At the r2SCAN+rVV10 level, GaMe3 adsorbed on bare Si(111), with adatoms and rest atoms (2×2) (coverage 0.65 per nm², reacted: split into GaC2H6 (on Si) and CH3 (on Si), 1 Ga-C bond opened) (remark: this method missed its lab check; other products may be lower) shows a reactive adsorption energy relative to the gas-phase molecule (negative = exothermic) of -2.53 eV.

At the r2SCAN+rVV10 level, one V atom on free-standing monolayer 1T-PtSe2 with one Pt vacancy (where it lands from above) (remark: this method missed its lab check) shows a h above the central plane of the sheet of 2.72 angstrom.

According to PBEsol at r2SCAN's lattice, the N-Sr pair (N$_{\mathrm{O}}$–Sr$_{\mathrm{Hf}}$) in ordered Hf$_{0.5}$Zr$_{0.5}$O$_{2}$ in Pc (polar orthorhombic phase, Hf and Zr in alternate (001) planes, charge +2, at a 3-fold site of O, C1 symmetry, local vibrational mode: the 2nd highest of 2, an asymmetric O-N-O stretch) (remark: its lab check passed, but had no case like this) has a vibrational frequency in the harmonic approximation of 998 1/cm.

According to PBEsol on rescaled r2SCAN geometries, F bound to the Ti vacancy in cubic TiRu in Pm$\bar{3}$m (F next to 1 Ru and 4 Ti, one Ru atom moved from its own site to a site of Ti, including the vacancy's formation, F taken from HF with release of H2, removed Ti referred to the pure element) (remark: not checked against measurements) has a solution energy without ZPE correction of 5.00 eV and a ΔE$_{sol}$ (with r2SCAN ZPE correction) of 4.94 eV.